Simulation summary

[r2SCAN meta-GGA] GaIr4Ni3 [I4/mmm]: computed electronic band gap = 0.00 eV
[HSE06+D3(BJ)] AuPO2 [Pm]: computed electronic band gap = 0.90 eV
[PBEsol+DMFT] BaNdO5V2 [P4/mmm], keeping the BaNdMn2O5 lattice (remark: 4f levels left out): computed electronic band gap = 0.00 eV
[rev-vdW-DF2] As2GeTe4 [R3m], R3m atomic arrangement with 20% mixed pairs (remark: doubtful: so small a gap may close between the k-points): computed electronic band gap = 0.09 eV
[HSEsol] LiNbIrAl [P-42m], -1.6% biaxial strain in the (100) plane: computed electronic band gap = 0.00 eV
[DFT-LDA] FeHf2N [P63/mmc]: computed electronic band gap = 0.00 eV
[vdW-DF-C09] L12 Pt3V: computed electronic band gap = 0.00 eV
[r2SCAN meta-GGA] S8TaWZr2 [P3m1]: computed electronic band gap = 0.00 eV